Calculations on FeMgY₃ (C2/m) with r²SCAN yield a Bader partial charge averaged over Y sites of 0.89 e, a Bader partial charge averaged over Mg sites of -0.96 e and a Bader partial charge averaged over Fe sites of -1.71 e.
Calculations on the SiC (111)B [F4̄3m]/HfO₂ (111) [Fm3̄m] heterojunction with r²SCAN+rVV10 with HSE06 band edges yield a valence band offset of SiC with respect to HfO₂ of 3.93 eV and a conduction band offset of SiC with respect to HfO₂ of 0.72 eV. As measured, the interface of HfO2 with SiC (4H) has a conduction band offset of 1.1 eV (HfO2's edge is the higher). As measured, the interface of SiC with HfO2 (amorphous) has a valence band offset of 1.74 eV (in size, film, approximate).
With r²SCAN with HSE06 band edges, we obtain for a Sb antisite on the Nb site in NbBaSbO₆ (P3̄1c) (at the defect's most favorable μ limit) (remark: Its formation energy is below zero at every Fermi level, so either the crystal takes up this defect in bulk, or a competing phase that would limit it isn't listed) a defect formation enthalpy with the Fermi energy at midgap of -0.49 eV.
With r²SCAN, we obtain for Cr₂CaSrO₈ (I4̄m2) (T = 300 K) a phononic part of the thermal conductivity of 3.0 W/m-K, an isotopically pure lattice thermal conductivity of 3.1 W/m-K, a κL at 100 nm grain size of 2.5 W/m-K, a lattice thermal diffusivity αL of 1.5 mm²/s and an anharmonic phonon linewidth as a percentage of phonon frequency (weighted by heat capacity) of 3.3.
With r²SCAN, we obtain for CoCN₂ (P6₃/mmc) (T = 300 K) a frequency below which phonons contribute 50% of κL of 89 cm^-1 and a frequency below which phonons contribute 90% of κL of 227 cm^-1.
With r²SCAN + spin-orbit coupling, we obtain for TiZrCuSe₄ (Imma) a mL(Zr) with spins along the c direction of -0.004 μ_B and a mL(Ti) with spins along the c direction of -0.014 μ_B.
Calculations on Ni substituting for Hf in antipolar orthorhombic HfO₂ with r²SCAN with HSE06 band edges (remark: further charges may be stable) yield a trap level Et − Ev (2-/4-) of 5.26 eV and a trap depth Ec − Et (2-/4-) of 0.71 eV.
With r²SCAN, we obtain for F on O's site next to N on O's site in alpha-quartz SiO2 (P3221) (remark: F_O–N_O(0) is lower with its parts further apart; F_O–N_O(-1) is lower with its parts further apart) a metastable trap level Et − Ev (0/-) of 6.24 eV.
With r²SCAN + spin-orbit coupling, we obtain for TiVCu4Zn2 (P4/mmm) a magnetocrystalline anisotropy constant of 0.012 MJ/m³ and a magnetic anisotropy ΔE of 0.0075 meV per magnetic atom.
With r²SCAN + spin-orbit coupling, we obtain for SiAsS₃ (C2/m) a Seebeck coefficient S (undoped, DOS scattering, 900 K) of 72 μV K⁻¹.
With r²SCAN, we obtain for Au₂Ag₃Mg (Cmmm) a magnitude of the Au quadrupole coupling constant of 58.6 MHz and a highest-frequency Au NQR line of 30.5 MHz.
With r²SCAN+rVV10 shifted to the HSE06 gap, we obtain for IrCuRbBr₆ (C2) a direct absorption onset at α = 10 μm⁻¹ of 1.83 eV.
With r²SCAN, we obtain for the 193Ir Mössbauer spectrum of NbMnCoIr (Pmmm) a quadrupole splitting ΔEQ of Ir of 2.28 mm/s, an EFG Vzz (Ir) of 13.9 ×10²¹ V/m² and an EFG asymmetry parameter η at the Ir site of 0.61.
Calculations on Cs2MnVSe4 (Fddd) with r²SCAN+rVV10 yield a total magnetic moment per atom of 0.00 μ_B/atom.
Calculations on the 197Au Mössbauer spectrum of AuVS2 (P63/mmc) with r²SCAN yield a quadrupole splitting ΔEQ of Au of -4.15 mm/s, an EFG Vzz (Au) of -39.1 ×10²¹ V/m² and an EFG asymmetry parameter η at the Au site of 0.01.
Calculations on the Pb₂ZrTiO₆ (110) [I4mm] [perovskite (100)]/InP (100) [F4̄3m] heterojunction with r²SCAN+rVV10 with HSE06 band edges (remark: this method missed its lab check) yield a conduction band offset of Pb₂ZrTiO₆ with respect to InP of 0.70 eV.
Calculations on Mn₄LaSi₂ (Cmmm) with r²SCAN yield a Curie–Weiss θ of -2060 K.
With r²SCAN, we obtain for Sc₂C₃N₆ (R3̄c) (T = 300 K) a frequency below which phonons contribute 50% of κL of 73 cm^-1 and a frequency below which phonons contribute 90% of κL of 218 cm^-1.
With r²SCAN, we obtain for BaSc₃B₄O₁₂ (R32) a total magnetic moment per atom of 0.00 μ_B/atom.
With r²SCAN+rVV10, we obtain for AuSb₄ (P2₁/c) an EFG Vzz (Au) of 10.2 ×10²¹ V/m², an EFG asymmetry parameter η at the Au site of 0.84, a magnitude of the Au quadrupole coupling constant of 136 MHz and a highest-frequency Au NQR line of 75.3 MHz.
With HSE06 + spin-orbit coupling, we obtain for free carriers (electrons) in palladinite (PdO) a thermopower at 300 K for a doping level of 1e+18 cm⁻³ of -545 μV K⁻¹, a thermopower at 300 K for a doping level of 1e+19 cm⁻³ of -348 μV K⁻¹, a thermopower at 300 K for a doping level of 1e+20 cm⁻³ of -162 μV K⁻¹ and a thermopower at 300 K for a doping level of 1e+21 cm⁻³ of -41 μV K⁻¹.
With r²SCAN+rVV10 with HSE06 band edges, we obtain for Fd-3m Si(111) on I41/a NbO2(101) (remark: this method missed its lab check) a conduction band offset of Si with respect to NbO₂ of 0.17 eV.
With HSE06, we obtain for Fe substituting for Ag in AgSrP (P6₃/mmc) a trap level Et − Ev (+/0) of 0.12 eV and a trap depth Ec − Et (+/0) of 0.77 eV.
With r²SCAN + spin-orbit coupling, we obtain for Hf3Co8Au (P3m1) a magnetocrystalline anisotropy constant of 1.62 MJ/m³, a magnetic anisotropy ΔE of 0.20 meV per magnetic atom, a magnetic anisotropy field HK of 5.4 T, a κ (magnetic hardness) of 1.89 and a theoretical limit of the magnetic energy product (BH)_max of 114 kJ/m³.
With r²SCAN+rVV10, we obtain for Sr₂Ba₃As₃ (P6₃/mcm) a total magnetic moment per atom of 0.00 μ_B/atom.
Calculations on AuScY₂N (P4/mmm) with r²SCAN yield an EFG Vzz (Au) of 26.8 ×10²¹ V/m², an EFG asymmetry parameter η at the Au site of 0.00, a magnitude of the Au quadrupole coupling constant of 354 MHz and a highest-frequency Au NQR line of 177 MHz.
With r²SCAN, we obtain for AuRh₄Y₅ (P4/mmm) an EFG Vzz (Au) of 2.75 ×10²¹ V/m², an EFG asymmetry parameter η at the Au site of 0.00, a magnitude of the Au quadrupole coupling constant of 36.4 MHz and a highest-frequency Au NQR line of 18.2 MHz.
Calculations on Ba2LaPdO6 (Fm-3m) with HSE06 yield a maximum absolute site-projected moment within Pd spheres of 0.45 μ_B.
With r²SCAN+rVV10, we obtain for Zn₂Cd₂TeSe₃ (C2) a root-mean-square displacement of cadmium atoms along a at 298 K of 0.140 Å, a √⟨u_b²⟩ of Cd at 298 K of 0.135 Å, a Cd c-axis RMS displacement at 298 K of 0.135 Å, a root-mean-square displacement of zinc atoms along a at 298 K of 0.124 Å, a √⟨u_b²⟩ of Zn at 298 K of 0.127 Å and a Zn c-axis RMS displacement at 298 K of 0.127 Å.
Calculations on Ca5Ir2Bi (I4/mcm) with r²SCAN yield an EFG Vzz (Ir) of 6.18 ×10²¹ V/m², an EFG asymmetry parameter η at the Ir site of 0.73, a magnitude of the Ir quadrupole coupling constant of 122 MHz and a highest-frequency Ir NQR line of 66.1 MHz.
With r²SCAN, we obtain for AuNiAs₂ (P3̄m1) an EFG Vzz (Au) of -16.9 ×10²¹ V/m² and an EFG asymmetry parameter η at the Au site of 0.00.
With r²SCAN, we obtain for a neutral missing Si atom in Ba₃Si₂B₆O₁₆ (P1̄) (Si-rich regime) (remark: ends as another defect, in which one B atom has moved into the empty site) a formation energy E_f of 11.51 eV.